Simulation summary

The etch step (*O)SiF3 + H2O(g) + H2O(g) → *OH + H2O(g) + SiF3(OH)(g) (H2O breaking the last Si-O back bond, with a second H2O as the proton's relay; once the site has reacted with 2 HF) on amorphous SiO2 with 4.1 OH per nm² (at the Si that starts bonded to F at 1.56, F at 1.57, F at 1.57 and O at 1.60 Å, whose 1.60 Å bond breaks, 1.45 nm² cell) was studied in HSE06-D3(BJ)//r2SCAN+rVV10 with a ωB97M-V cluster correction (remark: r2SCAN+rVV10 missed its lab check on barriers; one patch of a glass that a learned potential made; one site of one small amorphous model; the surface is metastable, as it has a lower form), where its activation energy from the adsorbed state equals 0.77 eV, its transition state energy E_TS referenced to the free reactants equals -0.44 eV, its reverse barrier height measured from the adsorbed product state equals 0.29 eV and its overall barrier height (greatest energy of any state above any preceding one, desorption steps included) equals 1.36 eV. The etch step Br2(g) → Br (near the surface, with no covalent bond to it) + Br (on its neighbour Si), with none of the surface's bonds parted, where Br isn't free, but shares its unpaired electron with Br, 2.9 Å away (the first reaction of Br2 near the Si-Si back bond of (*Si)2(*SiBr)SiBr) on (2×1)-reconstructed Si(100) carrying one Br on every dimer atom (cell area 1.18 nm²) was studied in rev-vdW-DF2//r2SCAN+rVV10 (remark: r2SCAN+rVV10 missed its lab check on barriers; a higher saddle may lie on the way; a lower path may exist; a spin crossing wasn't calculated; a structure isn't fully relaxed; another bond may react more easily; the saddle may be that of another motion), where its activation energy from the adsorbed state equals 1.45 eV, its apparent activation barrier relative to the separated reactants equals 1.22 eV, its transition-state energy relative to the final state, E_TS − E_FS equals 0.04 eV and its largest cumulative energy rise between any state and a later one on the reaction pathway equals 1.45 eV.